{"formula": "LiNbOsPb", "sg": "F-43m, No. 216", "case": "keeping the LiNbOsSn lattice", "xc": "HSE06 hybrid DFT", "calculated band gap [eV]": 0.99}